Computed values

crystal  symmetry  case  functional  remark  γ_surf [J/m²]
Ca3Au  Pnma, no. 62  (010) facet, 14.6 Å film  r²SCAN  -  0.53
Cd3S2Se  P3m1, no. 156  (11-20) facet, 4.3 Å film  rev-vdW-DF2  doubtful: it includes the strain energy of another functional's geometry  0.39